| crystal | system | functional | remark | quadrupole interaction constant C_Q of the ⁷¹Ga nucleus [MHz] | EFG asymmetry parameter η |
|---|---|---|---|---|---|
| amorphous InGaZnO4 (a-InGaZnO4) | Ga atom (bonded to 4 O at 1.84 to 1.88 Å), quenched structure 5, no defects | r2SCAN | such values missed their lab check; a learned potential made the glass | 8.8 | 0.55 |